First-principles data

Q: What does PBEsol+SOC give for As on the Te site (As_Te) in Hg3Te2Cl2 [I213] (1 in 8)?
A: The net spin moment of the cell is 0.994 μB, the largest spin moment on one atom is 0.222 μB and the largest orbital moment on one atom, in size is 0.002 μB.

Q: What does SevenNet-l3i5 (machine-learned potential) give for HfZrNb4Mo2B8 [P2/m]?
A: The volume is 12.7 Å³ per atom.